Calculated properties

We ran RPBE ΔSCF on r2SCAN+rVV10 geometries on a surface Cu atom (bonded to H and 8 Cu; level with the adsorbate-free surface's top heavy atom; one of 4 alike) beside the adsorbed product of the step NH3 → NH2* + H* (NH3 dissociates at a bond to H) on clean (100) surface of copper (coverage 0.99 per nm²) (remark: the product may have lower forms) and found that its Cu 2p3/2 core-level binding energy (CLBE, Fermi-level reference, aligned to one measured peak) is 932.62 eV and its Cu 2p3/2 core-level shift with respect to the substrate line is -0.20 eV.